r²SCAN gives NaDyPd6O8 [Pm-3] a zz component of the Na electric-field-gradient tensor in its principal axis system of 0.00 ×10²¹ V/m², a zz component of the Dy electric-field-gradient tensor in its principal axis system of 0.00 ×10²¹ V/m², a zz component of the O electric-field-gradient tensor in its principal axis system of -12.0 ×10²¹ V/m², a η of the EFG at O of 0.00, a magnitude of CQ(O) of 7.41 MHz and a highest ν_NQR(O) of 2.22 MHz.
r²SCAN gives YPt5Sn2 [Immm] an unscreened Drude plasma energy of 4.22 eV, a minimum unscreened plasma energy over polarizations of 2.58 eV, a lowest plasmon energy ħω_pl of 13.07 eV, a quasi-static Q_LSPR (−ε1/ε2) at 633 nm of 0.01, an opaque-surface solar absorptance α_sol of 43 % and a luminous transmittance of a 10 nm thick film of 26 %.